Calculated properties

| formula | symmetry | method | band center of the strongest IR absorption [cm^-1] | absolute infrared intensity of the most intense band [km/mol] | total intensity of the IR-active modes [km/mol] | highest polar longitudinal optical phonon frequency [cm^-1] |
|---|---|---|---|---|---|---|
| K5La4Si4O16F | No. 82 | DFT-r2SCAN | 879 | 3079 | 18899 | 982 |
| lanthanum sulfofluoride | No. 194 | DFT-r2SCAN | 168 | 747 | 1498 | 403 |
| melilite-type Ba2CuGe2O7 | - | r²SCAN and HSE06 | 307 | 1560 | 6917 | 832 |
| MnRh2O4 | No. 227 | r²SCAN+U and HSE06 | 514 | 2976 | 3723 | 635 |